Simulation summary

Formula & Case & Method & Average Bader charge per Y atom [e] & Average Bader charge per Hf atom [e] & Average Bader charge per O atom [e] \\
\hline
orthorhombic antipolar HfO2 (space group No. 61, Pbca) containing yttrium on 12.5% of its cation sites and charge-balancing oxygen vacancies on 3.12% of its O sites & clamped to the polar phase's (001) plane at -2% biaxial strain, in its own lowest orientation, one quasi-random Hf28Y4O62 cell & r2SCAN+rVV10 & 2.25 & 2.72 & -1.37 \\